Q: What does r²SCAN give for Pd3CuZn2 (space group #123)?
A: The L* is 80, the CIELAB a* (+ red, − green) is 1, the CIELAB b* is 4 and the C* value in CIELAB color space is 4.

Task: estimate the r²SCAN result for Mg8RuIr2 (space group #71).
Answer: L* 81, CIELAB a* (+ red, − green) -2, CIELAB b* 2 and C* value in CIELAB color space 3

Task: estimate the r²SCAN result for Sr2MgAu3Ge4 (space group #115).
Answer: L* 71, CIELAB a* (+ red, − green) 2, CIELAB b* 3 and C* value in CIELAB color space 4

Task: estimate the r²SCAN result for Zr4PtGa3 (space group #25).
Answer: L* 75, CIELAB a* (+ red, − green) 1, CIELAB b* 5 and C* value in CIELAB color space 5

Q: What does r²SCAN give for La2Ir4PdGe3 (space group P-4m2)?
A: The L* is 77, the CIELAB a* (+ red, − green) is 0.00, the CIELAB b* is 4 and the C* value in CIELAB color space is 4.

Task: estimate the r²SCAN result for Zr5Ir6Zn (space group #71).
Answer: L* 78, CIELAB a* (+ red, − green) 1, CIELAB b* 5 and C* value in CIELAB color space 6

Task: estimate the r²SCAN result for Sc3HfZr4 (space group #25).
Answer: L* 79, CIELAB a* (+ red, − green) 0.00, CIELAB b* 0.00 and C* value in CIELAB color space 1

Q: What does r²SCAN give for Sc2Ni2Zn (space group #127)?
A: The L* is 81, the CIELAB a* (+ red, − green) is 3, the CIELAB b* is 3 and the C* value in CIELAB color space is 4.